DFT results

* AlBN2 (R3m), +1% biaxial strain in the (0001) plane: DFT-PBEsol theoretical band gap 3.08 eV
* HfZrSnS6 (R3), on the lattice of HfTiSnS6: vdW-DF3-opt1 theoretical band gap 0.35 eV